DFT results

cubic Ti₃Cu₃O in Fd3̄m, #227, silver-on-titanium substitution (Ag_Ti), substitution level 1/12 by PBEsol → ΔE_sub 1.66 eV
hexagonal CePdP(112̄0) surface in P6₃/mmc, #194, 8.3 Å thick layer by PBEsol → average nearest-neighbour interatomic distance 2.553 angstrom, z_max − z_min of the slab's atomic positions 6.287 angstrom, min. internuclear distance 2.352 angstrom
monoclinic In₃Ga₃P₅As in Pm, #6, silicon-on-gallium substitution (Si_Ga) (site 1 of 3), substitution level 1/6 by HSE06 (remark: doubtful: it includes the strain energy of another functional's geometry) → ΔE_sub 1.76 eV
orthorhombic ScMoNi₆ in Pmm2, #25, chromium-on-molybdenum substitution (Cr_Mo), substitution level 1/4 by PBEsol → electronic DOS in a window of about ±0.4 eV centered on the Fermi energy 0.904 states/eV per atom, spin polarization around the Fermi energy 4.75 %, net μ_spin per cell 1.741 Bohr magnetons, maximum local spin moment 1.379 Bohr magnetons
InAl2Sb3 in Pm by HSE06 → theoretical maximum bandgap in the neighbourhood of the Fermi energy 1.480 eV, theoretical energy of the lowest unoccupied state relative to the highest occupied state 1.480 eV
rhombohedral Sc₄Rh₂PtGa in R3̄m, #166, neutral gallium monovacancy (V_Ga), 32-atom supercell by PBEsol → electronic DOS in a window of about ±0.4 eV centered on the Fermi energy 0.569 states/eV per atom
orthorhombic MgMnZn₆(010) surface in Amm2, #38, 4.1 Å thick layer by r2SCAN (remark: doubtful: it includes the strain energy of another functional's geometry) → surface energy per unit area 1.13 J m⁻²
orthorhombic NbMoPt₂Al₄ in Pmm2, #25, neutral molybdenum monovacancy (V_Mo), 32-atom supercell by r2SCAN+SOC → electronic DOS in a window of about ±0.4 eV centered on the Fermi energy 0.522 states/eV per atom
La4SnAsS2 in P2/m by r2SCAN → unit cell dimension a 7.495 angstrom, lattice parameter b 4.377 angstrom, unit-cell parameter c 7.589 angstrom
orthorhombic HfWSi in Pnma, #62, arsenic-on-silicon substitution (As_Si), substitution level 1/8 by r2SCAN → ΔE_sub 0.47 eV
hexagonal Li₂IrSi₃ in P6₃/mmc, #194 by r2SCAN → formation energy from the elements -0.51 eV atom⁻¹
BaCuNiF6 in C2 by PBEsol → net magnetization 0.33 μB per atom